Simulation summary

Q: What does DFT-r2SCAN give for GaKF4 (Cmcm)?
A: The calculated energy gap is 6.48 eV.

Q: What does r2SCAN+rVV10 give for La6GeAs3S2 (C2/m)?
A: The unscreened Drude ħω_p is 2.65 eV, the lowest of the three principal unscreened plasma energies is 2.52 eV, the position of the lowest plasmon resonance is 11.03 eV, the solar absorptance of an opaque sample is 68 %, the light transmittance τ_v of a 10 nm layer is 52 % and the spectral extent of optical hyperbolicity is 0.00 eV.

Q: What does DFT-r2SCAN give for Ir2CoCa2 (Immm)?
A: The average volume per atom is 20.0 Å^3/atom.

Q: What does DFT-HSE06 give for IrCs4O5 (I4)?
A: The calculated minimum vertical gap between the valence and conduction bands is 2.44 eV.